| Crystal | Case | Theory | Remark | Result |
|---|---|---|---|---|
| the reaction cyclo[C(CH3)(SiH2)CHCHCHCH]* → cyclo[C(CH3)(SiH)CHCHCHCH]* + H* on Sc/Si-terminated ScSi(010) (axes c < a < b) | - | harmonic transition-state theory on rev-vdW-DF2 | this method missed its lab check on barriers | decadic logarithm of the forward rate coefficient in s⁻¹ at 200 °C 8.4; decadic logarithm of the forward rate coefficient in s⁻¹ at 300 °C 9.3; decadic logarithm of the forward rate coefficient in s⁻¹ at 400 °C 9.9; log10(k_rev/s⁻¹) at 300 °C, per site at unit coverages 7.8 |
| product complex of the gas-phase ligand exchange SiH2I2 + Al(N(CH3)2)3 → SiH2IN(CH3)2 + Al(N(CH3)2)2I | singlet state | ωB97M-V//ωB97X-D3(BJ) | not checked against measurements | enthalpy at 298 K with respect to the infinitely separated reactants -182.5 kJ/mol |
| theta-Al₂O₃ | Hᵢ, charge +1, Cs symmetry, atom: the defect's H, with 1 O as neighbours | r2SCAN meta-GGA | - | Einstein frequency along the stiffest axis (all other atoms fixed) 3494 cm⁻¹; Einstein wavenumber along the intermediate principal axis (all other atoms fixed) 1027 cm⁻¹; lowest principal Einstein frequency of the atom with the rest of the lattice held fixed 558 cm⁻¹ |
| reaction Co(acac)3* → Co(acac)2* + acac* on Si-terminated CoSi2(111) precovered with 2.0 acac per nm² | 1.49 nm² cell, acac: acetylacetonate | harmonic transition-state theory on RPBE//rev-vdW-DF2 | the surface itself rearranges; a lower path may have been missed; DFT didn't follow the whole path; may be too fast, as any rise to the separated fragments isn't counted; the reactant is unbound in this method, so this means little | decadic logarithm of the forward rate coefficient in s⁻¹ at 200 °C -27.5; decadic logarithm of the forward rate coefficient in s⁻¹ at 300 °C -21.0; decadic logarithm of the forward rate coefficient in s⁻¹ at 400 °C -16.3 |
| V_O in a-In-Zn-O (In:Zn = 5:1) | mean of the values at the individual sites | HSE06 hybrid DFT | a learned potential made the glass; not checked against measurements; the RPA puts such levels lower in energy; some of its traps are shallow in r2SCAN, and may ionise in a larger cell; leaves out sites that trap nothing; at some sites another trap is over 1 eV lower | transition level ε(2+/0) measured down from the CBM -0.65 eV |
| a-Ga-Zn-O (cation ratio Ga:Zn = 1:5) | Zn atom (bonded to 4 O; 2.31 Å from the defect) at interstitial H (charge -1; as a hydroxyl; nearest metals Zn at 2.2 Å, Zn at 2.3 Å, Zn at 2.3 Å, Zn at 2.4 Å and Zn at 2.5 Å) | r2SCAN meta-GGA | not checked against measurements; a learned potential made the glass; it may ionize in a larger cell; metals trap two of the electrons, and in HSE06 such forms are almost never as stable as charge +1; without the cell's charged background, about 0.2 eV higher per unit of positive charge; with the core hole its sign may differ | Zn 1s binding energy shift without final-state effects, relative to the Zn average in the defect-free film 0.06 eV; initial-state ΔBE(Zn 1s) vs. the same atom without the defect 0.34 eV |
| amorphous indium gallium zinc oxide with an atomic ratio of In:Ga:Zn = 2:1:3 | O atom (bonded to 2 In and 2 Zn; 2.59 Å from the defect) at interstitial H (charge -1; as a hydroxyl; nearest metals Zn at 2.5 Å, In at 2.5 Å, Zn at 2.5 Å, Zn at 2.6 Å and In at 2.7 Å) | LAK on r2SCAN geometries | such values missed their lab check; a learned potential made the glass; it may ionize in a larger cell; metals trap two of the electrons, and in HSE06 such forms are almost never as stable as charge +1 | oxygen-17 quadrupolar coupling C_Q -1.41 MHz |
| a-In-Ga-O (cation ratio In:Ga = 2:1) | O atom (bonded to 3 In and 1 Ga; 3.87 Å from the defect) at interstitial H (charge -1; as H on metal; nearest metals In at 1.8 Å, In at 1.8 Å, Ga at 3.0 Å, Ga at 3.1 Å and In at 3.3 Å) | LAK on r2SCAN geometries | such values missed their lab check; a learned potential made the glass; usually not the lowest form at this charge | oxygen-17 quadrupolar coupling C_Q -1.42 MHz |
| the reaction HCl* → Cl* + H* on Si-terminated NbSi2(10-12) precovered with 13.7 O per nm² | 1.53 nm² cell | r2SCAN+rVV10//rev-vdW-DF2 | not checked against measurements; the surface itself rearranges; the layer rearranges into a lower form than its reference; an adsorbed state may be short-lived; only a state on top of the layer, and a chemisorbed one may have been missed; the layer has a lower arrangement that the search missed; may include a further rebuilding of the surface | energy change of the surface reaction, each species adsorbed on its own -2.53 eV |
| AlCl* dissociation to Al* and Cl* on Al-terminated NiAl(100) | - | rev-vdW-DF2 | - | Al–Cl distance in the transition state, breaking bond 3.07 angstrom; ν‡ (magnitude of the imaginary frequency, fixed slab) 61 cm⁻¹; total net Bader charge of the adsorbed species in the TS geometry -0.73 e; zero-point energy correction to the forward activation energy -0.02 eV |
| substitutional F at the O site in amorphous InGaZnO₄ | fourfold O site in the pristine host, with Zn at 1.91 Å and In at 2.16, 2.16 and 2.29 Å | HISS | a learned potential made the glass; not checked against measurements; one site in one model | Fermi level, counted upwards from the conduction band minimum, at which the ion takes two electrons and parts into a neutral O vacancy and a distant ion (charge +1) 0.44 eV |
| bilayer of GaSe-type GaInSe2 (Se-Ga-In-Se from the bottom) on GaSe-type GaInSe2 (Se-In-Ga-Se from the bottom) in AbbA CbbC stacking | stacking listed bottom to top, anions in uppercase | r2SCAN+rVV10 | not checked against measurements | E_rel vs. AbbA BaaB stacking -1.75 meV per unit cell; perpendicular distance between facing atomic planes of neighbouring layers 3.192 angstrom; rigid-layer LBM frequency 22.2 cm⁻¹ |
| a-In-Ga-O (cation ratio In:Ga = 1:2) | O atom (neighbours Ga at 1.82 Å (which has 4 O), Ga at 1.83 Å (4 O), In at 2.32 Å (5 O); 3.37 Å from the defect) at an O vacancy holding one H (charge +1; as H on metal; the missing O was bonded to 1 In and 2 Ga; nearest metals Ga at 1.9 Å, In at 2.2 Å, Ga at 2.3 Å, Ga at 3.1 Å and Ga at 3.7 Å) | r2SCAN ΔSCF | not checked against measurements; a learned potential made the glass; without the cell's charged background, about 0.2 eV higher per unit of positive charge | EB(O 1s) − ⟨EB(O 1s, defect-free film)⟩ 0.11 eV |
| HF-mediated Si–Ge bond scission in the SiGe model cluster Si(GeH₃)(OH)F-GeH₃ in water | associative attack at 1 molar etchant, with 3 more water molecules included explicitly | LC-ωPBE-D3(BJ)/SMD//B3LYP-D4 | this method missed its lab check; ωB97M-V's barriers for Ge and SiGe are far above those from measured etch rates | Gibbs free energy barrier at 25 °C (largest rise from the reactants or any preceding minimum) 79.7 kJ/mol; log10 of the Eyring rate constant per bond (s⁻¹) at 25 °C and 1 M etchant -1.2 |
| amorphous GaF₃ (a-GaF₃) | ligand transfer F* + Sn(acac)2 → acac* + SnF(acac), which hands acac to a top Ga atom (originally bonded to 5 F), cell area 1.39 nm² | ωB97M-V//r2SCAN+rVV10 | r2SCAN+rVV10 missed its lab check on barriers; a lower path may exist; one site of one small amorphous model | activation energy from the adsorbed state 0.62 eV; transition state energy with respect to the separated reactants -1.07 eV; activation energy of the reverse reaction, measured from the adsorbed products 1.15 eV |
| hydroxylated (101) face of α-cristobalite SiO₂ with 4.9 OH nm⁻² present as single silanols | band of the bend of OH bonded to Si (mixed with the Si-O stretch of OH bonded to Si; motion of the slab's own bonds; the higher in wavenumber of 2 such; one mode per cell) at the reacting site before the step O-MoOCl3* + NH3 → O-MoOCl2(NH2)* + HCl (earlier: MoOCl4 binds at O-H and loses Cl as HCl), simulation cell of 1.6 nm² | DFT (PBEsol) | not checked against measurements | IR band intensity per simulation cell (electric field along the surface normal) 120 km/mol |